Task: estimate the DFT-PBEsol result for Ga6P2AsSb3 (P3m1) (uniaxial [0001] strain of +2.4%).
Answer: calculated energy gap 0.00 eV

Q: What does DFT (LDA) give for Sc4Au3Tl (R-3m) (at 3 GPa)?
A: The volume is 18.6 Å^3/atom.

Q: What does DFT-HSE06 give for Mo2TaNbC4 (Pmm2)?
A: The volume is 10.6 Å^3/atom.

Q: What does DFT-HSE06 give for hexagonal nickel nitride?
A: The calculated energy gap is 0.00 eV.